Simulation summary

an added helium atom in amorphous TaN (averaged over amorphous models, bottleneck saddle of the minimum-barrier percolation path) was studied in DFT (r2SCAN) (remark: a learned potential made the glass), where its distance from He to the nearest host atom equals 1.88 Å and its coordination number of He equals 3.7.